surface step C<sub>2</sub>H<sub>5</sub>* + O* → C<sub>2</sub>H<sub>4</sub>* + OH* on the (321) face of molybdenum by optB88-vdW//rev-vdW-DF2 (remark: the same calculation in rev-vdW-DF2 missed its lab check) => activation barrier from the separately adsorbed reactants 1.42 eV
the reaction CH3C(O)2CHC(CH3)O* + O* → CH3C(O)2CHC(CH2)O* + OH* on Ru(10-15) by r²SCAN+rVV10//rev-vdW-DF2 (remark: the same calculation in rev-vdW-DF2 missed its lab check) => activation barrier from the separately adsorbed reactants 1.26 eV
surface step CH<sub>2</sub>CC* + O* → CHCC* + OH* on the (211) face of rhodium by optB88-vdW//rev-vdW-DF2 (remark: the same calculation in rev-vdW-DF2 missed its lab check) => activation barrier from the separately adsorbed reactants 1.35 eV
the reaction Ir(MeCp)(chd)* + O* → Ir(cyclo[CH2CHCHCHCHCH])(MeCp)* + OH* on Ir(111) precovered with 7.4 O per nm², 1.61 nm² cell, chd: 1,3-cyclohexadiene by r²SCAN+rVV10//rev-vdW-DF2 (remark: the same calculation in rev-vdW-DF2 missed its lab check on clean surfaces' barriers; an adsorbed state may be short-lived; the barrier may be too high, as the path starts above the reactants' lowest state) => activation barrier from the separately adsorbed reactants 1.15 eV